DFT results

With B3LYP-D4/C-PCM with 12 explicit outer waters, we obtain for [Al(C$_{4}$H$_{5}$NO$_{4}$)(H$_{2}$O)$_{3}$]+ in water (octahedral, singlet, ligand bound by 1 amine N and 2 carboxyl O; ligand, in any protonation state: iminodiacetate) a mean length of the Al–O bonds to the ligand's carboxyl donors of 1.867 Å, an average distance from aluminum to the coordinated amino nitrogen of 2.034 Å, an Al–water bond distance (avg.) of 1.921 Å, a count of donated hydrogen bonds to outer-sphere water of 7 and a total number of HBs accepted from the outer solvating waters of 3.